DFT results

With HISS, we obtain for the •Ge≡Ge3 defect near the HfO$_{2}$/Ge(001) interface (0.6 Å into the Ge from interface 2, the lower (001) face of Ge against HfO2, Fermi level at the VBM of Ge, against H2 molecules) (remark: one site in one model; not checked against measurements) a formation energy in charge state +1, referenced to the H-passivated site of 1.10 eV, a formation energy in charge state 0, referenced to the H-passivated site of 0.94 eV and a formation energy in charge state -1, referenced to the H-passivated site of 1.19 eV. Calculations on gaseous Sn(OMe)2⁺ (doublet, rearranged, cation of: dimethoxotin) with ωB97X-D3(BJ) yield a Hirshfeld charge on Sn of 0.86 e and a Hirshfeld ρ$_{s}$(Sn) of 0.03. With r2SCAN+rVV10//rev-vdW-DF2, we obtain for V$_{5}$P$_{3}$ in P6$_{3}$/mcm, #193 (remark: not checked against measurements) a formation enthalpy at 298 K including harmonic vibrational contributions, with solid V and black phosphorus as reference states of -0.873 eV atom⁻¹. With RPBE//r2SCAN+rVV10, we obtain for the reaction In* + 3 F* + 2 SiCl4(g) → In vacancy + InFCl2(g) + 2 SiFCl3(g) at a top In atom (originally bonded to 3 O and 3 F) on F-terminated bixbyite In$_{2}$O$_{3}$(111) (3.4 F nm⁻²) (1.78 nm² cell) (remark: r2SCAN+rVV10 missed its lab check on which materials etch) a ΔE$_{rxn}$ per atom removed (overall reaction) of 1.80 eV. With DFT (r2SCAN), we obtain for an O atom (bonded to 2 In and 1 Ga; 2.80 Å from the defect) at an O vacancy holding one H (charge -1; as H on metal; the missing O was bonded to 2 Ga and 1 Zn; nearest metals In at 2.0 Å, In at 2.1 Å, In at 2.4 Å, Ga at 2.8 Å and Ga at 3.5 Å) in InGaZnO$_{4}$ in the amorphous state (remark: such values missed their lab check; a learned potential made the glass; it may ionize in a larger cell; metals trap two of the electrons, and in HSE06 such forms are almost never as stable as charge +1) an electric quadrupole coupling constant C_Q of the O-17 nucleus of 5.73 MHz and a quadrupolar asymmetry parameter η$_{Q}$ of 0.50. With ωB97M-V//ωB97X-D3(BJ), we obtain for the reaction ZnH(OH)(g) + e⁻ → Zn(OH)⁺(g) + H(g) + 2e⁻ (remark: not checked against measurements) a thermochemical reaction threshold ΔE(0 K) of 12.14 eV. Calculations on non-polar orthorhombic HfO$_{2}$ (space group Pbcn) doped with 12.5 cat.% Al and charge-balanced by oxygen vacancies on 3.12% of oxygen sites (stress-free, one quasi-random Hf28Al4O62 cell) with r2SCAN+rVV10 yield an average Bader charge of Al of 2.59 e, an average Bader charge of Hf of 2.73 e and an average Bader charge of O of -1.40 e. With transition-state theory on r2SCAN+rVV10, we obtain for HfCl4 adsorbed on a full inhibitor layer of ethanol (bound by EtOH → C2H5O* + H*; 5.1 per nm²) on bare TiSi$_{2}$(001) in the C54 phase (1.57 nm² cell, gas at 10 Pa) (remark: not checked against measurements; the slab has a lower form; with estimated vibrations) a base-10 logarithm of the equilibrium fractional coverage of the intact adsorbate at 250 °C, without reactions of -10.1. Calculations on (Sr, Ti)-codoped w-AlN with Sr on 25% and Ti on 25% of cation sites (stress-free, one quasi-random Al24Sr12Ti12N48 cell, single domain) with hybrid DFT (HSE06) (remark: the same calculation in r2SCAN+rVV10 missed its lab check) yield a piezoelectric coefficient d$_{33}$ of 11.2 pm/V, a piezoelectric coefficient d$_{31}$ of -4.0 pm/V, a piezoelectric coefficient d$_{15}$ of -3.5 pm/V and a film piezoelectric modulus d33,f under substrate clamping, along c of 7.22 pm/V. Calculations on a C atom (bonded to 3 H and C) of intact adsorbed Pt(MeCp)Me3 on Ir(111) (clean surface) (coverage 0.98 per nm²) with r2SCAN ΔSCF on r2SCAN+rVV10 geometries (remark: not checked against measurements) yield a core-level C 1s binding-energy shift (relative to C bonded to 3 H and C in gaseous Pt(MeCp)Me3, after adding the adsorbate-free surface's work function) of -0.58 eV, an initial-state part of the C 1s shift (relative to C bonded to 3 H and C in gaseous Pt(MeCp)Me3, after adding the adsorbate-free surface's work function) of 1.44 eV and a final-state (screening) part of the C 1s shift (relative to C bonded to 3 H and C in gaseous Pt(MeCp)Me3, after adding the adsorbate-free surface's work function) of -2.02 eV. Calculations on CH$_{3}$ adsorbed on Si-terminated PtSi(011) (axes b < a < c) with detailed balance with unit sticking on optB88-vdW//rev-vdW-DF2 (remark: the same calculation in rev-vdW-DF2 missed its lab check on binding energies) yield a log10(k$_{des}$/s⁻¹) at 200 °C of -14.3, a log10(k$_{des}$/s⁻¹) at 300 °C of -9.0 and a log10(k$_{des}$/s⁻¹) at 400 °C of -5.3. Calculations on the reaction HONO(g) + e⁻ → NO$_{2}$(g) + H⁻(g) (parent molecule: nitrous acid) with PBE0-D3(BJ)//ωB97X-D3(BJ) (remark: not checked against measurements) yield a thermochemical reaction threshold ΔE(0 K) of 2.45 eV. With r2SCAN ΔSCF, we obtain for an O atom (of a hydroxyl; neighbours Ga at 1.92 Å (which has 4 O), Ga at 1.93 Å (5 O); H at 0.968 Å; 0.97 Å from the defect) at interstitial H (charge +1; as a hydroxyl; nearest metals Ga at 2.5 Å, Ga at 2.6 Å, Ga at 2.9 Å, Ga at 3.0 Å and Ga at 3.3 Å) in Ga$_{2}$O$_{3}$ in the amorphous state (remark: a learned potential made the glass; without the cell's charged background, about 0.2 eV higher per unit of positive charge) an O 1s XPS binding energy shift vs. the mean over O atoms in the defect-free film of 1.91 eV. With RPBE, we obtain for pseudomorphic Ta on Au(100) (remark: the same calculation in r2SCAN+rVV10 missed its lab check on wetting; a layer relaxed to another structure in this method) a per-atom energy of added monolayer 2 with the unstrained bulk metal as zero of -0.42 eV and a per-atom energy of added monolayer 3 with the unstrained bulk metal as zero of 0.25 eV. Calculations on the gas-phase dissociation TaCl4(NEt2) → TaCl3(NEt2) + Cl with B2GP-PLYP-D3(BJ)//ωB97X-D3(BJ) (remark: not checked against measurements) yield a ΔE$_{diss}$(0 K) of 3.90 eV. Calculations on samarium-doped tetragonal ZrO$_{2}$ (space group P42/nmc) with Sm on 12.5% of its cation sites and compensating vacancies on 3.12% of its O sites (stress-free, one quasi-random Zr28Sm4O62 cell) with r2SCAN+rVV10 yield an average Bader charge of Sm of 2.22 e, an average Bader charge of Zr of 2.69 e and an average Bader charge of O of -1.36 e. Calculations on the Ge knock-on in germanium in Fd$\bar{3}$m, #227 (bonded to 4 Ge, 144-atom cell at 0 K) with r2SCAN molecular dynamics (remark: not checked against measurements) yield a mean threshold displacement energy (for any lasting damage, over 6 random directions) of 22.9 eV, a lowest threshold displacement energy (for any lasting damage, of 10 directions tried) of 9.52 eV, a mean threshold displacement energy (for a Frenkel pair, not necessarily of the struck atom, over 6 random directions) of 22.9 eV and a lowest threshold displacement energy (for a Frenkel pair, not necessarily of the struck atom, of 10 directions tried) of 9.52 eV. Calculations on a Mo atom (in a molecule with no bond to the surface; bonded to 12 C) of intact adsorbed Mo(C6H6)2 on a-SiO$_{2}$ functionalized with OH at 4.1 groups/nm² (coverage 0.69 per nm²) with HSE06 ΔSCF on r2SCAN+rVV10 geometries (remark: its lab check passed, but had no case like this; one small patch, and a learned potential made the glass; the surface is metastable, as it has a lower form; its calibration, in a metal, may not carry over; less sure for a transition metal in a compound) yield a Mo 3d5/2 BE (vs. E$_{vac}$ of the adsorbate-free surface, one-point calibration to experiment) of 232.72 eV. With r2SCAN-D4/SMD//B3LYP-D4 with 12 explicit outer waters, we obtain for the aqueous equilibrium [In(NO3)(H2O)5]²⁺ + NO3⁻ ⇌ [In(NO3)2(H2O)4]⁺ + H2O (ligand, in any protonation state: nitrate) (remark: the same calculation in ωB97M-V/SMD missed its lab check; the method's mean absolute error on like measurements is 1.9 log units) a log10 of the association constant at 25 °C of 2.5. Calculations on a P substitutional on Al ($\mathrm{P_{Al}}$) in ruthenium monoaluminide in Pm$\bar{3}$m, #221 with DFT (r2SCAN) (remark: not checked against measurements) yield an E$_{f}$ − E$_{f}$,min for P sites, Ru-rich limit bounded by zero native defect formation energy of 0.00 eV, an E$_{f}$ − E$_{f}$,min for P sites, Al-rich limit bounded by zero native defect formation energy of 0.00 eV and a relative formation energy of P (most stable site = 0) at chemical potentials midway between the two limits of 0.00 eV. Calculations on H in an interstitial position ($\mathrm{H_{i}}$) in baddeleyite (zirconium oxide) (charge 0, spin 1/2, about C1 symmetry, nucleus: Zr with 7 O at 2.05 to 2.29 Å, 3.32 Å from the atom with the most spin) with PBEsol on HSE06 geometries (remark: hardly checked against measurements for such a metal; this charge is never the stable one; much of the isotropic part may be the PAW potential's error; the isotropic part is numerically unsure by about 3 MHz; the orbital term is left out, and may be large; the isotropic part lacks core polarization) yield an a$_{iso}$(⁹¹Zr) of 8.53 MHz. With HSE06 ΔSCF on r2SCAN+rVV10 geometries, we obtain for a surface Si atom (bonded to 3 Si, and to Cl of the adsorbate; 0.4 Å below the adsorbate-free surface's top heavy atom; one of 2 alike) beside intact adsorbed AlCl3 on unpassivated silicon (100) in the p(2×2) tilted-dimer structure (coverage 0.85 per nm²) (remark: its lab check passed, but had no case like this) a Si 2p3/2 BE (vs. E$_{vac}$ of the adsorbate-free surface, one-point calibration to experiment) of 105.24 eV and a binding energy offset of the silicon 2p3/2 photoemission peak from the substrate's own peak of 0.94 eV. Calculations on the gas-phase ion-pair formation e⁻ + SnEt2Cl2 → SnEt2Cl⁺ + Cl⁻ + e⁻ with PBE0-D3(BJ)//ωB97X-D3(BJ) (remark: not checked against measurements) yield a thermochemical reaction threshold ΔE(0 K) of 7.22 eV. With RPBE//rev-vdW-DF2, we obtain for the surface dissociation step CH3CCHN(CH3)CH3* + * → CH3CCN(CH3)CH3* + H* on Al/Ni-terminated NiAl(110) a forward activation barrier from the adsorbed reactant of 0.69 eV.